DFT results

With DFT (PBEsol), we obtain for KAg3ZrSe4 (P-43m) an elastic constant C44 of 0.49 GPa and a Poisson's ratio (Hill average) of 0.453.
Calculations on IrNiCu (I4mm) (at 5 GPa) with hybrid DFT (HSE06) yield a lowest optical phonon at the zone centre (negative if imaginary) of 138.3 cm⁻¹.
Calculations on K2RbSc3Se6 (Cm) with DD-r2SCANH yield a calculated smallest direct gap of 3.500 eV.
With DFT (r2SCAN), we obtain for Fr2PtH2 (I4/mmm) a mean electronic relative permittivity of 4.812 and a long-wavelength refractive index (mean over directions) of 2.194.
Calculations on Al5PSb4 (I-4) with DFT (r2SCAN) yield a volume of 27 Å³/atom.
Calculations on Mo3Ge2Sn (P3m1) with hybrid DFT (HSE06) yield a magnetic moment of 0.4 μB/atom.
With DFT (r2SCAN), we obtain for RuNi3Si8 (Pm-3m) (+0.8% biaxial strain in the (001) plane) a density of states within about 0.4 eV of the Fermi level of 0.215 states/eV per atom and a mean in-plane stress, positive in tension of 1.103 GPa.
Calculations on Ba3Ga2WO9 (P-3m1) (on the lattice of Ba3In2WO9) with hybrid DFT (HSE06) yield a calculated smallest direct gap of 3.857 eV.
Calculations on GaAl2As2P (I-4m2) with PET-MAD-S 1.6 (machine-learned potential) yield a volume of 22 Å³/atom.
Calculations on Ba3SiSe5 (I4/mcm) with DFT (PBEsol) yield a volume of 29 Å³/atom.
With optB86b-vdW, we obtain for SrAg2PbS4 (I-42m) a density of states within about 0.2 eV of the Fermi level of 0.533 states/eV per atom.
With rVV10, we obtain for WC-type molybdenum monophosphide (+1.6% uniaxial strain along [1-100]) a lowest optical phonon at the zone centre (negative if imaginary) of 375.0 cm⁻¹.